Computed values

We ran r2SCAN ΔSCF on HSE06+D3(BJ) geometries on a Hf atom (bonded to 6 O at 1.98 to 2.28 Å; 2.7 Å from the defect's centre; 2.3 Å into the amorphous HfO2 from the interface) at interstitial H (charge +1; 0.2 Å into the amorphous HfO2 from the interface) in a stack of a-HfO₂/1L-MoS₂ heterostructure (remark: atoms' shifts narrowly missed their lab check; one small model of the interface; the frozen core made Hf's shifts 21% too large in test molecules) and found that its ΔEB(Hf 4f) relative to the same atom in the defect-free system is 0.61 eV.